Computed values

| crystal | case | functional | remark | reaction energy of filling the O vacancy (negative if favourable) (from ½Cl2, charge 0 when empty and +1 when filled, Fermi level at the conduction band minimum) [eV] | reaction energy of filling the O vacancy (negative if favourable) (from ½Cl2, charge +2 when empty and +1 when filled, Fermi level at the conduction band minimum) [eV] |
|---|---|---|---|---|---|
| Cl_O defect in amorphous InGaZnO4 | at an O site originally bonded to In at 2.06 Å, Zn at 2.16 Å, In at 2.21 Å, In at 2.24 Å | DFT (r2SCAN) | a learned potential made the glass; not checked against measurements; one site in one model; includes a lasting rearrangement of the glass | -1.84 | -2.30 |